DFT results

We ran DFT-PBEsol on Ge substituting for Mn in MnGa4 (space group R-3m) (1 in 6) and found that its density of electronic states g(E) within roughly 0.4 eV on either side of the Fermi level is 0.411 states/eV per atom, its spin polarization near EF is 5.51 %, its M_tot per cell is 1.193 μ_B and its maximum atom-resolved spin moment is 0.849 μ_B.
We ran DFT-PBEsol on oxygen substituting for nitrogen (site 1 of 2) in AlN3Zr4 (space group P63/mmc) (1 in 18) and found that its density of electronic states g(E) within roughly 0.4 eV on either side of the Fermi level is 0.295 states/eV per atom.
When a neutral vacancy on the palladium sublattice (site 1 of 2) in Ba8Pd3Pt2 (space group C2/m) (26-atom cell) is calculated with HISS, the density of electronic states g(E) within roughly 0.4 eV on either side of the Fermi level is 0.488 states/eV per atom.
We ran DFT-PBEsol on a neutral vacancy on the arsenic sublattice in As2CdSi (space group P-4m2) (32-atom cell) and found that its density of electronic states g(E) within roughly 0.4 eV on either side of the Fermi level is 0.239 states/eV per atom.
We ran DFT (LDA) on lead substituting for aluminum (site 2 of 3) in Al5Co (space group P-3m1) (1 in 20) and found that its density of electronic states g(E) within roughly 0.4 eV on either side of the Fermi level is 0.586 states/eV per atom, its M_tot per cell is 0.000 μ_B and its maximum atom-resolved spin moment is 0.000 μ_B.
When LaPo (space group Fm-3m) is calculated with r2SCAN-L, the density of electronic states g(E) within roughly 0.4 eV on either side of the Fermi level is 0.793 states/eV per atom.
We ran rev-vdW-DF2 on Ni5SSeSi (space group Cmcm) and found that its density of electronic states g(E) within roughly 0.4 eV on either side of the Fermi level is 0.582 states/eV per atom and its E_mix (ref. Ni5SiSe2 and Ni5SiS2, both I4/mmm) is -0.685 meV per atom.
When AlAu3Ca2Zn4 (space group P-4m2) is calculated with DFT-PBEsol, the density of electronic states g(E) within roughly 0.4 eV on either side of the Fermi level is 0.423 states/eV per atom.
We ran DFT-PBEsol on bromine substituting for sulfur in PSSe2Y4 (space group P2/m) (1 in 4) and found that its density of electronic states g(E) within roughly 0.4 eV on either side of the Fermi level is 0.393 states/eV per atom.
We ran TPSS on MoSi4Ti3 (space group Cmc21) and found that its density of electronic states g(E) within roughly 0.4 eV on either side of the Fermi level is 0.587 states/eV per atom.
We ran TM on O substituting for P (6-fold site) in MgFe6P4 (space group P-6m2) (1 in 12) (remark: doubtful: the cells may be in different spin or electronic states, so their differences needn't come from the stated change) and found that its density of electronic states g(E) within roughly 0.4 eV on either side of the Fermi level is 0.746 states/eV per atom, its M_tot per cell is 21 μ_B and its maximum atom-resolved spin moment is 2.317 μ_B.
We ran DFT-PBEsol on a neutral In vacancy in La3Pt2NiIn3 (space group P31m) (27-atom cell) (remark: doubtful: the average over energy may be far from the value at the Fermi level itself, and can even change the other way) and found that its density of electronic states g(E) within roughly 0.4 eV on either side of the Fermi level is 0.686 states/eV per atom.
When neutral antisite copper on the titanium sublattice in AuCuPtTi (space group I-4m2) (32-atom cell) is calculated with r2SCAN+SOC, the density of electronic states g(E) within roughly 0.4 eV on either side of the Fermi level is 0.502 states/eV per atom.
When CaIr2Si (space group I41/amd) is calculated with DFT-PBEsol, the density of electronic states g(E) within roughly 0.4 eV on either side of the Fermi level is 0.472 states/eV per atom.
When La6Ga2NO (space group I4/mmm) is calculated with DFT-PBEsol, the density of electronic states g(E) within roughly 0.4 eV on either side of the Fermi level is 0.603 states/eV per atom.
When ordered Hf1.5Zr0.5N (space group P-3m1) is calculated with DFT (LDA), the density of electronic states g(E) within roughly 0.4 eV on either side of the Fermi level is 0.696 states/eV per atom.
We ran vdW-DF-C09 on Sb substituting for Al (site 3 of 3) in RuAl6 (space group Cmcm) (1 in 24) and found that its density of electronic states g(E) within roughly 0.4 eV on either side of the Fermi level is 0.316 states/eV per atom.
When Ba3NaO9Ta2 (space group P-3m1) is calculated with rMS-RPBEl, the density of electronic states g(E) within roughly 0.4 eV on either side of the Fermi level is 0.645 states/eV per atom.
We ran r2SCAN+SOC on silicon substituting for gallium in BGaRu2 (space group P21/m) (1 in 8) and found that its density of electronic states g(E) within roughly 0.4 eV on either side of the Fermi level is 0.396 states/eV per atom.
When Ba4LaO5 (space group I4) is calculated with DFT-HSE06, the density of electronic states g(E) within roughly 0.4 eV on either side of the Fermi level is 0.192 states/eV per atom.
When neutral antisite indium on the tin sublattice in Cu4In3Sn (space group Pmm2) (32-atom cell) is calculated with DFT-r2SCAN, the density of electronic states g(E) within roughly 0.4 eV on either side of the Fermi level is 0.300 states/eV per atom.
When VZn3Ga3 (space group R-3m) is calculated with BLYP, the density of electronic states g(E) within roughly 0.4 eV on either side of the Fermi level is 0.306 states/eV per atom.
We ran DFT-PBEsol on neutral antisite rhodium on the indium sublattice (site 2 of 2) in In3Pt12Rh (space group P4/mmm) (32-atom cell) and found that its density of electronic states g(E) within roughly 0.4 eV on either side of the Fermi level is 1.004 states/eV per atom.
When Nb2MoGe2 (space group P4/mbm) is calculated with AM05, the density of electronic states g(E) within roughly 0.4 eV on either side of the Fermi level is 0.653 states/eV per atom.
When a substitutional mercury atom in In (space group I4/mmm) (1 in 32) is calculated with r2SCAN+SOC, the density of electronic states g(E) within roughly 0.4 eV on either side of the Fermi level is 0.402 states/eV per atom.
When lead substituting for silver in Ag6Ba2Sr (space group P6/mmm) (16.7% Pb) is calculated with DFT-r2SCAN, the density of electronic states g(E) within roughly 0.4 eV on either side of the Fermi level is 0.549 states/eV per atom.
We ran WC on In3Sc2 (space group P4/m) and found that its density of electronic states g(E) within roughly 0.4 eV on either side of the Fermi level is 0.714 states/eV per atom.
We ran DFT-HSE06 on sulfur substituting for phosphorus in GeP3Se4Y8 (space group R-3m) (1 in 6) and found that its density of electronic states g(E) within roughly 0.4 eV on either side of the Fermi level is 0.279 states/eV per atom.
We ran SOGGA on chromium substituting for ruthenium in pyrite-type O2Ru (1 in 8) and found that its density of electronic states g(E) within roughly 0.4 eV on either side of the Fermi level is 0.569 states/eV per atom, its spin polarization near EF is -3.46 %, its M_tot per cell is 2.051 μ_B and its maximum atom-resolved spin moment is 2.317 μ_B.
We ran HISS on a neutral vacancy on the indium sublattice (9-fold site) in Ga2In5Sn4 (space group C2/m) (33-atom cell) and found that its density of electronic states g(E) within roughly 0.4 eV on either side of the Fermi level is 0.400 states/eV per atom.
We ran DFT-PBEsol on lead substituting for germanium (site 2 of 2) in ordered La4Si0.5Ge2.5 (space group I-4) (1 in 10) and found that its density of electronic states g(E) within roughly 0.4 eV on either side of the Fermi level is 0.633 states/eV per atom.
When cobalt substituting for chromium (8-fold site) in CCr5Ge3 (space group P63/mcm) (1 in 20) is calculated with DFT-PBEsol, the density of electronic states g(E) within roughly 0.4 eV on either side of the Fermi level is 0.953 states/eV per atom, the spin polarization near EF is 0.00 %, the M_tot per cell is 13.32 μ_B and the maximum atom-resolved spin moment is 1.209 μ_B.